Calculated properties

r2SCAN+rVV10 run on rhombohedral TiScRbO4 [R-3] finished: shear modulus = 25 GPa, E-modulus = 67 GPa
r²SCAN run on OsPt4InSi [P4/mmm] finished: shear modulus = 93 GPa, E-modulus = 247 GPa
r²SCAN run on hexagonal In2La [P6/mmm] finished: shear modulus = 30 GPa, E-modulus = 77 GPa
PBE run on tetragonal AlLaSi [I41md] finished: shear modulus = 56 GPa, E-modulus = 136 GPa
PBE run on hexagonal VCr3N4 [P-6m2] finished: shear modulus = 242 GPa, E-modulus = 589 GPa
r²SCAN run on NaPt2RhO6 [R3] finished: shear modulus = 31 GPa, E-modulus = 80 GPa
PBE run on Ta2FeB2 [P4/mbm] finished: shear modulus = 164.9 GPa, E-modulus = 410 GPa
PBE run on orthorhombic Be5Ni2N2 [Immm] finished: shear modulus = 78 GPa, E-modulus = 200 GPa